compound & system & theory & remark & magnitude of the difference between its faces' vacuum levels [eV] \\
\hline
free-standing (100) film of 6 cation layers cut from body-centred tetragonal (P42/mnm) ZnO & indexed using lattice parameters 5.5, 5.5 and 3.3 Å, 2×1 simulation cell, 2 H2O per 36 Å² added to each of the two surfaces & LDA on r2SCAN+rVV10 geometries & not checked against measurements; sensitive to the arrangement of H & 0.00 \\
freestanding GaN thin film with (110) surfaces and 10 cation layers derived from the Fm-3m rocksalt structure & 3 adsorbed H2O per face in a 2×2 cell (50 Å²) & r2SCAN+rVV10 & not checked against measurements; the film's outer layers changed phase; sensitive to the arrangement of H & 0.01 \\